Q: What does DFT-r2SCAN give for Mg8Pt2Ge [C2/m]?
A: The ratio of absorption cross-section to particle volume for a small sphere suspended in water at wavelengths of 400 to 700 nm is 16 μm²/μm³ and the ratio of absorption cross-section to particle volume for a small sphere suspended in water at wavelengths of 700 to 1350 nm is 4.5 μm²/μm³.

Q: What does r2SCAN+rVV10 give for Ba2PdBi3 [Pmm2]?
A: The ratio of absorption cross-section to particle volume for a small sphere suspended in water at wavelengths of 400 to 700 nm is 16 μm²/μm³ and the ratio of absorption cross-section to particle volume for a small sphere suspended in water at wavelengths of 700 to 1350 nm is 6.4 μm²/μm³.

Task: estimate the DFT-r2SCAN result for Ag5 Au3 [No. 65].
Answer: ratio of absorption cross-section to particle volume for a small sphere suspended in water at wavelengths of 400 to 700 nm 40 μm²/μm³ and ratio of absorption cross-section to particle volume for a small sphere suspended in water at wavelengths of 700 to 1350 nm 0.77 μm²/μm³

Task: estimate the DFT-r2SCAN result for Ag1 Au2 V1 [No. 123].
Answer: ratio of absorption cross-section to particle volume for a small sphere suspended in water at wavelengths of 400 to 700 nm 18 μm²/μm³ and ratio of absorption cross-section to particle volume for a small sphere suspended in water at wavelengths of 700 to 1350 nm 3.9 μm²/μm³